First-principles data

PBEsol ΔSCF on r2SCAN+rVV10 geometries run on hydroxylated monoclinic HfO2(-111), with 2.3 terminal OH and 2.3 bridging OH per nm², N atom (in C4H13N2OSn; bonded to 2 C and Sn) of the adsorbed product of the step O-Sn(NMe2)3* + H2O → O-Sn(NMe2)2(OH)* + HNMe2 (earlier: Sn(NMe2)4 binds at O-H and loses NMe2 as HNMe2), coverage 0.76 per nm² (remark: its lab check passed, but had no case like this; the product may have lower forms) finished: E_B(N 1s) (adsorbate-free surface E_vac = 0, calibrated to one experimental line) = 403.38 eV
DFT (PBEsol) run on α-quartz SiO2(0001) slab with geminal silanols at 9.7 per nm², band of the bend of OH bonded to Hf and Si (one mode per cell) at the reacting site after the step O-H* + HfCl4 → O-HfCl3* + HCl, 1.4 nm² cell (remark: such values missed their lab check in r2SCAN+rVV10; the product may have lower forms) finished: harm. freq. = 1173 cm^-1
DD-r2SCAN run on diamond cubic silicon (Fd-3m), complex of Ge at a substitutional site and Au at a substitutional site, net spin 2 μB at charge +1 and 3 μB at charge 0 (remark: the spin is unsure) finished: (+1/0) CTL above the VBM = 0.22 eV, (+1/0) CTL below the CBM = 0.93 eV
r2SCAN ΔSCF on r2SCAN+rVV10 geometries run on hydroxylated α-Al2O3(0001), with 15.3 bridging OH per nm², surface O atom (bonded to H and 2 Al, and to Zr of the adsorbate; level with the adsorbate-free surface's top heavy atom) beside the adsorbed product of the step O-H* + O-ZrCl3* → (O)2ZrCl2* + HCl (earlier: ZrCl4 binds at O-H and loses Cl as HCl), coverage 0.73 per nm² (remark: its lab check passed, but had no case like this; the product may have lower forms) finished: XPS chemical shift of O 1s from the substrate component = 2.11 eV, initial-state term of ΔE_B(O 1s) relative to the substrate line = 1.66 eV, relaxation contribution to the O 1s chemical shift with respect to the substrate peak = 0.45 eV
r2SCAN meta-GGA run on amorphous indium gallium oxide with an atomic In:Ga ratio of 1:1, 13 O atoms (those within 4 Å of the defect) at an O vacancy holding one H (charge +1; as H on metal; the missing O was bonded to 3 In and 1 Ga; nearest metals In at 2.5 Å, In at 2.5 Å, In at 2.7 Å, Ga at 2.7 Å and In at 3.0 Å) (remark: not checked against measurements; a learned potential made the glass; includes a lasting rearrangement of the glass; without the cell's charged background, about 0.2 eV higher per unit of positive charge) finished: mean initial-state chemical shift in O 1s binding energy with respect to the same sites in the defect-free host = 0.10 eV
HSE06 hybrid DFT run on monoclinic zirconia, complex of a Sc-on-Zr substitution and a Nb-on-Zr substitution, charge +1, spin 1/2, about C1 symmetry (remark: a lower, rearranged state exists) finished: total net spin on niobium atoms = 0.00 electrons, total net spin on oxygen atoms = 1.04 electrons, total net spin on scandium atoms = -0.01 electrons, total net spin on zirconium atoms = -0.03 electrons